First-principles data

We ran r2SCAN on Y_W in a-W₅₀Si₂₀N₃₀ (mean value over the sites sampled) (remark: not checked against measurements; a learned potential made the glass; the glass settled further at some sites; some hops differ from the host atom's; sites were chosen for an easy hop of the host's atom) and found that its E_b(solute–V_W), neighbouring pair, positive for attraction is 1.55 eV.